Computed values

Task: estimate the r²SCAN+rVV10 with HSE06 band edges result for F-43m SiC(110) on R-3m CaCN2(01-12).
Answer: VBO (SiC − CaCN2) 1.33 eV and CBO (SiC − CaCN2) -1.30 eV

Q: What does r²SCAN+rVV10 with HSE06 band edges give for Fm-3m Na2O(110) on Ia-3 AgSbF6(110)?
A: The VBO (Na2O − AgSbF6) is 1.96 eV and the CBO (Na2O − AgSbF6) is 2.22 eV.

Q: What does r²SCAN+rVV10 with HSE06 band edges give for the GeSb2Te4(0001) [R-3m]/YVO4(100) [I41/amd] heterojunction?
A: The VBO (GeSb2Te4 − YVO4) is 3.92 eV and the CBO (GeSb2Te4 − YVO4) is -0.302 eV.

Q: What does r²SCAN+rVV10 with HSE06 band edges give for the HfO2(110) [Fm-3m]/BiVO4(010) [C2/c] heterojunction?
A: The VBO (HfO2 − BiVO4) is 0.241 eV and the CBO (HfO2 − BiVO4) is 2.53 eV.

When the interface of Ge with BaTiO3 is measured, the conduction band offset is 0.1 eV (in size, approximate; epitaxial a-axis film on Ge with half-monolayer Sr template).
Q: What does r²SCAN+rVV10 with HSE06 band edges give for Amm2 BaTiO3(010) on Fd-3m Ge(110), fit 2?
A: The VBO (BaTiO3 − Ge) is -3.58 eV and the CBO (BaTiO3 − Ge) is -0.737 eV.

Task: estimate the r²SCAN+rVV10 with HSE06 band edges result for the TiO2(101) [P42/mnm]/MgF2(101) [P42/mnm] heterojunction, fit 3.
Answer: VBO (TiO2 − MgF2) 3.29 eV and CBO (TiO2 − MgF2) -2.96 eV

Q: What does r²SCAN+rVV10 with HSE06 band edges give for the K2PtS2(001) [Immm]/ZnF2(100) [P42/mnm] heterojunction?
A: The VBO (K2PtS2 − ZnF2) is 5.39 eV and the CBO (K2PtS2 − ZnF2) is 1.64 eV.

Q: What does r²SCAN+rVV10 with HSE06 band edges give for the GeO2(110) [P42/mnm]/AlSb(110) [F-43m] heterojunction?
A: The VBO (GeO2 − AlSb) is -3.32 eV and the CBO (GeO2 − AlSb) is -1.12 eV.

Task: estimate the r²SCAN+rVV10 with HSE06 band edges result for Fm-3m Mg2Sn(110) on F-43m BP(110).
Answer: VBO (Mg2Sn − BP) 1.24 eV and CBO (Mg2Sn − BP) -0.666 eV

Task: estimate the r²SCAN+rVV10 with HSE06 band edges result for the MgGeP2(101) [I-42d]/ZnSe(110) [F-43m] heterojunction, fit 2.
Answer: VBO (MgGeP2 − ZnSe) 0.234 eV and CBO (MgGeP2 − ZnSe) -0.0219 eV

Task: estimate the r²SCAN+rVV10 with HSE06 band edges result for the LiCl(100) [Fm-3m]/ZnP2(001) [P43212] heterojunction.
Answer: VBO (LiCl − ZnP2) -2.79 eV and CBO (LiCl − ZnP2) 2.98 eV

Task: estimate the r²SCAN+rVV10 with HSE06 band edges result for the GeO2(110) [P42/mnm]/AlInN2(010) [Pmc21] [wurtzite (10-10)] heterojunction.
Answer: VBO (GeO2 − AlInN2) -3.10 eV and CBO (GeO2 − AlInN2) -1.87 eV

Task: estimate the r²SCAN+rVV10 with HSE06 band edges result for the Ge4As2Te7(0001) [R-3m]/Sr3V2O8(0001) [R-3m] heterojunction.
Answer: VBO (Ge4As2Te7 − Sr3V2O8) 1.34 eV

Q: What does r²SCAN+rVV10 with HSE06 band edges give for the PbTe(111) [Fm-3m]/PbF2(111) [Fm-3m] heterojunction, fit 3?
A: The VBO (PbTe − PbF2) is 3.29 eV and the CBO (PbTe − PbF2) is -1.75 eV.

Q: What does r²SCAN+rVV10 with HSE06 band edges give for P63/m Si3N4(11-20) on I-42d ZnSnP2(101), fit 2?
A: The VBO (Si3N4 − ZnSnP2) is -2.56 eV and the CBO (Si3N4 − ZnSnP2) is 1.51 eV.

Q: What does r²SCAN+rVV10 with HSE06 band edges give for the PbTe(100) [Fm-3m]/Si(111) [Fd-3m] heterojunction?
A: The VBO (PbTe − Si) is 0.000526 eV and the CBO (PbTe − Si) is -0.730 eV.

Q: What does r²SCAN+rVV10 with HSE06 band edges give for the BaSe(100) [Fm-3m]/Sr4P2O(001) [I4/mmm] heterojunction, fit 2?
A: The VBO (BaSe − Sr4P2O) is -1.24 eV and the CBO (BaSe − Sr4P2O) is -0.474 eV.

Task: estimate the r²SCAN+rVV10 with HSE06 band edges result for the MoSe2(0001) [P63/mmc]/LaOF(001) [P4/nmm] heterojunction.
Answer: VBO (MoSe2 − LaOF) 1.59 eV and CBO (MoSe2 − LaOF) -3.40 eV

Task: estimate the r²SCAN+rVV10 with HSE06 band edges result for the Cu2ZnGeSe4(001) [I-42m]/LaSF(101) [P4/nmm] heterojunction, fit 2.
Answer: VBO (Cu2ZnGeSe4 − LaSF) 1.43 eV and CBO (Cu2ZnGeSe4 − LaSF) -0.124 eV

Q: What does r²SCAN+rVV10 with HSE06 band edges give for the P2O5(100) [Pnma]/SiO2(01-11) [P3221] heterojunction?
A: The VBO (P2O5 − SiO2) is -0.885 eV and the CBO (P2O5 − SiO2) is -1.14 eV.

Task: estimate the r²SCAN+rVV10 with HSE06 band edges result for the MgH2(100) [P42/mnm]/AgScO2(01-12) [R-3m] heterojunction.
Answer: VBO (MgH2 − AgScO2) -0.604 eV and CBO (MgH2 − AgScO2) 0.754 eV

Q: What does r²SCAN+rVV10 with HSE06 band edges give for the Cu3TaTe4(100) [P-43m]/NaBr(100) [Fm-3m] heterojunction?
A: The VBO (Cu3TaTe4 − NaBr) is 2.43 eV and the CBO (Cu3TaTe4 − NaBr) is -1.28 eV.

Q: What does r²SCAN+rVV10 with HSE06 band edges give for the Sr3BiN(110) [Pm-3m]/CuGaS2(110) [I-42d] heterojunction?
A: The VBO (Sr3BiN − CuGaS2) is 1.02 eV and the CBO (Sr3BiN − CuGaS2) is -0.443 eV.

Task: estimate the r²SCAN+rVV10 with HSE06 band edges result for R-3m KPrO2(10-14) on Fm-3m SrO(100) (remark: 4f levels left out).
Answer: VBO (KPrO2 − SrO) -0.0284 eV and CBO (KPrO2 − SrO) 0.221 eV